Computed values

Compound	Symmetry	Functional	Minimum optical phonon frequency ω_min at the Γ point (imaginary modes negative) [cm-1]
Ba4PBiO	I4mm	DFT-PBEsol	22.73
CaSr5O6	C2/m	DFT-PBEsol	110.5
BaPd2Ga	P63/mmc	DFT-PBEsol	25.17
Rh5Ir3	P4/mmm	MACE-MPA-0 (machine-learned potential)	69.61
BiSnAu2In	C2/m	DFT-r2SCAN	11.89
Ba2TiS3Se	Immm	DFT-PBEsol	-75.69
CaPS3	R-3	rVV10	47.86
SnAg2Pd3	Cmmm	DFT-PBEsol	89.82